formula & space group & functional & lowest optical phonon at the zone centre (negative if imaginary) [cm⁻¹] \\
\hline
In3Ga5Se5S3 & P3m1 & PET-MAD-S 1.6+D3(BJ) (machine-learned potential) & 12.49 \\
L21 YAu2In & - & r2SCAN & 66.23 \\